Calculated properties

At the r²SCAN+rVV10 level, Y<sub>5</sub>Ru<sub>2</sub>Te<sub>2</sub> (yttrium ruthenium telluride) (Cmce) shows a worst-axis resistivity scaling figure of merit ρ<sub>0</sub> × λ of 195 ×10⁻¹⁶ Ω m².
At the r2SCAN level, intermetallic CaMg<sub>3</sub>Cu<sub>2</sub> (P6/mmm) shows a reflectance at 450 nm of 72 %, a reflectance at 550 nm of 79 %, a reflectance at 633 nm of 80 % and a reflectance at 650 nm of 81 %.
According to r2SCAN, Ti3Au2In3 (P-62m) has a ΔH<sub>f</sub> of -0.3 eV per atom.
At the HSE06 level, CaGa2SnO6 (R-3) shows a computed E<sub>gap</sub> of 5.0 eV.
According to r²SCAN+rVV10, NbOF3 (P-1) has a Nb 4d PDOS per atom integrated over occupied states of 2.3, a niobium 4d band centre (filled states only, valence band top at zero) of -3.33 eV, an O 2p PDOS per atom integrated over occupied states of 4.7, an oxygen 2p band centre (filled states only, valence band top at zero) of -1.57 eV, a F 2p PDOS per atom integrated over occupied states of 5.5 and a fluorine 2p band centre (filled states only, valence band top at zero) of -2.23 eV.
At the r2SCAN level, Zr2TiNiPd3As4 (Pm) shows a PDOS(E<sub>F</sub>) of zirconium 4d orbitals per eV per atom of Zr of 0.15, a PDOS(E<sub>F</sub>) of titanium 3d orbitals per eV per atom of Ti of 0.33, a PDOS(E<sub>F</sub>) of nickel 3d orbitals per eV per atom of Ni of 0.17, a PDOS(E<sub>F</sub>) of palladium 4d orbitals per eV per atom of Pd of 0.063, a PDOS(E<sub>F</sub>) of arsenic 4s orbitals per eV per atom of As of 0.003 and a PDOS(E<sub>F</sub>) of arsenic 4p orbitals per eV per atom of As of 0.069.
At the r²SCAN shifted to the HSE06 gap level, TiPN<sub>3</sub> (Amm2) shows a zero-frequency electronic refractive index of 2.46, a clamped-ion dielectric permittivity ε(∞) of 6.03, a real part of the complex refractive index at 589 nm of 2.69, a long-wavelength birefringence of 0.364, a birefringence at a wavelength of 589 nm of 0.549 and a direct absorption onset at α = 1 μm⁻¹ of 2.34 eV.
At the r2SCAN level, Pt<sub>5</sub>HgP (platinum mercury phosphide) (P4/mmm) shows a PDOS(E<sub>F</sub>) of platinum 5d orbitals per eV per atom of Pt of 0.42, a PDOS(E<sub>F</sub>) of mercury 5d orbitals per eV per atom of Hg of 0.031 and a PDOS(E<sub>F</sub>) of phosphorus 3p orbitals per eV per atom of P of 0.18.
At the r²SCAN shifted to the HSE06 gap level, Pa<sub>2</sub>Np<sub>2</sub>S<sub>7</sub> (protactinium neptunium sulfide) (Cm) shows a computed absorption edge offset above E<sub>g</sub> of 0.00 eV, a direct absorption onset at α = 10 μm⁻¹ of 0.65 eV, a direct optical absorption coefficient α at λ = 589 nm of 19 per μm and an ideal solar cell efficiency η (thickness L = 0.5 μm, direct absorption) of 20.2 %.
At the r2SCAN level, InCr<sub>5</sub>S<sub>8</sub> (indium chromium sulfide) (P1) shows a G of 38.0 GPa, an E of 94.1 GPa, a Poisson ratio of 0.24, a ρ of 4.07 g/cm^3, a bulk modulus under hydrostatic loading of 58.3 GPa and a Ranganathan–Ostoja-Starzewski anisotropy index of 0.32.
According to r²SCAN + SOC, C<sub>28</sub>H<sub>24</sub>HgN<sub>2</sub>O<sub>2</sub>S<sub>2</sub> (P-1) has a valence-band spin splitting of 0.00 meV, a linear spin-splitting coefficient for holes of 0.00 eV Å, a spin splitting of the conduction band of 0.00 meV and a SOC-induced spin-splitting parameter α (conduction band) of 0.00 eV Å.
According to r2SCAN, intermetallic Sr<sub>3</sub>In<sub>8</sub> (Immm) has a L* (CIELAB colour) of 79, a CIE a* of 1, a color parameter b* of 0.00 and a C* of 1.
According to r2SCAN, IrCu5 (C2/m) has an elastic tensor component C<sub>46</sub> of 16.9 GPa.
At the r2SCAN level, BaCa5Mg6 (Cmmm) shows a density of states at the Fermi energy of 0.84 per eV per atom.
At the r2SCAN level, intermetallic Sr<sub>5</sub>Ag<sub>2</sub> (C2/c) shows a ΔH<sub>f</sub> of -0.2 eV per atom.
According to r2SCAN, intermetallic Mg<sub>4</sub>Ag<sub>5</sub>Zn (P4/mmm) has a G of 31.0 GPa, an E of 81.9 GPa, a Poisson ratio of 0.32, a ρ of 6.67 g/cm^3, a bulk modulus under hydrostatic loading of 76.1 GPa and a Ranganathan–Ostoja-Starzewski anisotropy index of 3.3.
According to r2SCAN, Li<sub>3</sub>AgU<sub>3</sub>Se<sub>8</sub> (lithium silver uranium selenide) (R-3m) has a convex hull distance ΔE<sub>hull</sub> of 44 meV/atom, an atomization energy per atom of 4.30 eV per atom, a ρ of 6.60 g/cm^3 and a formation enthalpy with spin-orbit coupling of -1.353 eV per atom.
At the r2SCAN level, intermetallic Sr<sub>3</sub>RhIn<sub>3</sub>Sn<sub>2</sub> (P-62m) shows an average net Bader charge per Sr atom of 1.32 e, an average net Bader charge per Rh atom of -1.15 e, an average net Bader charge per In atom of -0.12 e and an average net Bader charge per Sn atom of -1.24 e.
According to HSE06, Cs2B2S7 (C2/c) has a computed smallest valence-to-conduction band separation at the same k-point of 3.94 eV and a computed E<sub>g</sub> (with SOC) of 3.86 eV.
According to r2SCAN, intermetallic LaScIr<sub>2</sub>Ga<sub>2</sub> (P-3m1) has an imaginary dielectric function ε<sub>2</sub> (interband only) at 0.5 eV of 56, an imaginary dielectric function ε<sub>2</sub> (interband only) at 0.75 eV of 37, an imaginary dielectric function ε<sub>2</sub> (interband only) at 1 eV of 27, an imaginary dielectric function ε<sub>2</sub> (interband only) at 1.25 eV of 26, an imaginary dielectric function ε<sub>2</sub> (interband only) at 1.5 eV of 20 and an imaginary dielectric function ε<sub>2</sub> (interband only) at 2 eV of 22.
According to r2SCAN, La6RuIn2 (P-62m) has a Drude plasma energy ħΩ_p of 2.05 eV, a v<sub>F</sub>,rms of 2.07 ×10⁵ m/s, a λ × ρ<sub>0</sub> of 26.9 ×10⁻¹⁶ Ω m², a smallest principal plasma frequency of 1.78 eV, a maximum plasma frequency of 2.52 eV and a resistivity scaling figure of merit ρλ for the best axis of 17.5 ×10⁻¹⁶ Ω m².
At the r²SCAN+U level, Al<sub>19</sub>CrO<sub>30</sub> (aluminum chromium oxide) (P1) shows a conduction-band effective mass 6° off the ac-plane normal of 8.5 mₑ and an effective electron mass at 3° to the a direction of 29 mₑ.
At the r²SCAN+rVV10 level, Rb3K2InBr6 (C2/m) shows a minimum potassium–bromine bond distance d<sub>min</sub> of 3.28 Å, a minimum indium–bromine bond distance d<sub>min</sub> of 3.31 Å and a minimum rubidium–bromine bond distance d<sub>min</sub> of 3.39 Å.
According to r2SCAN, intermetallic MnCo<sub>4</sub>In (F-43m) has a mean Bader atomic volume of manganese of 12.1 Å3, a mean Bader atomic volume of cobalt of 12.5 Å3 and a mean Bader atomic volume of indium of 16.0 Å3.